DFT results

compound; space group; method; result
K₂PtRh₂O₆; C2/m, No. 12; r2SCAN shifted to the HSE06 gap; "refractive index at long wavelengths 2.25; electronic permittivity 5.06; refractive index at 589 nm 2.36; birefringence at long wavelengths 0.386; birefringence at 589 nm 0.463; Abbe number 15"
Pb₈Fe₃F₂₄; P1̄, No. 2; r2SCAN+U; bulk modulus 51 GPa
C₂H₇N₁₁; P1̄, No. 2; r2SCAN+rVV10; "electron density of states mass 18 m_e; effective density of conduction states at 300 K 2e+21 per cm³; distance to the next conduction band 0.15 eV; hole density of states mass 13 m_e; effective density of valence states at 300 K 1.2e+21 per cm³; distance to the next valence band 0.09 eV"
LiNdSn; P63mc; r2SCAN; "absorption of a small sphere in water (400 to 700 nm) 18 μm²/μm³; absorption of a small sphere in water (700 to 1350 nm) 5.3 μm²/μm³"